First-principles data

Crystal & System & Functional & Remark & ¹⁷O quadrupolar coupling constant C_Q [MHz] & Quadrupole asymmetry parameter η \\
\hline
a-InGaZnO$_4$ & O atom (bonded to 2 In and 1 Ga; 3.54 Å from the defect) at an O vacancy (charge 0; the missing O was bonded to 3 In and 1 Zn; nearest metals In at 1.7 Å, Zn at 1.7 Å, In at 2.3 Å, In at 2.6 Å and Ga at 3.6 Å) & r²SCAN & such values missed their lab check; a learned potential made the glass & 6.05 & 0.31 \\